{"formula": "W(110) (clean surface)", "case": "MoOF4 adsorbed on a full inhibitor layer of (dimethylamino)trimethylsilane (bound by SiMe3(NMe2) → SiC5H14N* + ½ H2; 2.0 per nm²), less one molecule per cell,, cell footprint 1.48 nm²", "xc": "rev-vdW-DF2//r²SCAN+rVV10", "remark": "not checked against measurements", "non-dissociative adsorption energy (negative if bound) [eV]": -4.09}
{"formula": "free pair of neutral neon and yttrium atoms", "case": "lowest state found, E(AB) − E(A) − E(B)", "xc": "scalar-relativistic CCSD(T)", "remark": "not checked against measurements", "potential energy of interaction with the atoms 1.5 Å apart [eV]": 9.379, "potential energy of interaction with the atoms 1.6 Å apart [eV]": 6.192, "potential energy of interaction with the atoms 1.8 Å apart [eV]": 2.734, "potential energy of interaction with the atoms 2 Å apart [eV]": 1.299, "potential energy of interaction with the atoms 2.2 Å apart [eV]": 0.756, "potential energy of interaction with the atoms 2.4 Å apart [eV]": 0.450}
{"formula": "low quartz (O2Si)", "case": "Fe interstitial defect, charge +2, spin 2, about C1 symmetry, nucleus: O with 2 Si at 1.66 to 1.67 Å and 1 Fe at 2.25 Å, 2.25 Å from the atom with the most spin", "xc": "DD-PBE0 on HSE06 geometries", "remark": "the sign means little, as η is near 1", "¹⁷O CQ [MHz]": -4.74}
{"formula": "HfO2", "case": "hafnium recoil atom, monoclinic baddeleyite structure, axes a < b < c, β = 99°, bonded to 7 O, 192-atom cell at 0 K, kicked along [1 0.27 -0.19], 39° from pointing at a bonded neighbour, on a line that passes 0.9 Å from the O atom 4.3 Å ahead, one trajectory after a recoil of 11.9 eV", "xc": "r2SCAN meta-GGA", "remark": "not checked against measurements; may be off, as a trajectory didn't conserve energy well", "trajectory maximum of E_pot − E_pot(perfect crystal) [eV]": 9.62}
{"formula": "CoSi2", "sg": "Fm-3m", "case": "substitutional B on the Si site", "xc": "RPBE + defect scattering theory", "remark": "not checked against measurements", "Δρ0/c in the dilute limit [μΩ cm per at.%]": 20.4}
{"formula": "amorphous In2O3", "case": "O atom (bonded to 4 In; 3.31 Å from the defect) at an O vacancy (charge 0; the missing O was bonded to 4 In; nearest metals In at 1.8 Å, In at 2.0 Å, In at 2.6 Å, In at 3.0 Å and In at 3.7 Å)", "xc": "r2SCAN meta-GGA", "remark": "such values missed their lab check; a learned potential made the glass; it may ionize in a larger cell", "¹⁷O QCC (C_Q) [MHz]": -2.98, "quadrupolar asymmetry parameter ηQ": 0.31}
{"formula": "amorphous GaZnO_x (Ga/Zn = 5/1)", "case": "Zn atom (bonded to 5 O; 3.70 Å from the defect) at an O vacancy (charge 0; the missing O was bonded to 3 Ga; nearest metals Ga at 1.5 Å, Ga at 1.9 Å, Ga at 2.5 Å, Ga at 3.1 Å and Ga at 3.5 Å)", "xc": "HSE06 on r²SCAN geometries", "remark": "such values missed their lab check; a learned potential made the glass", "zinc-67 quadrupolar coupling C_Q [MHz]": -22.9}
{"formula": "Cu(111) (clean surface)", "case": "reaction AlMe3 → C3H8Al* + H* (by C-H scission; AlMe3 = trimethylaluminium), 10 Pa gas pressure, 0.88 nm² cell", "xc": "transition-state theory on optB88-vdW//r²SCAN+rVV10", "remark": "r2SCAN+rVV10 missed its lab check on sticking probabilities", "Arrhenius activation energy at 250 °C, relative to the adsorbed state [eV]": 1.04, "log10(k/s⁻¹) from the adsorbed state at 250 °C": 2.5, "log10(k_rev/s⁻¹) at 250 °C": 6.1, "log10 γ (γ = reaction probability per collision) at 250 °C": -7.9}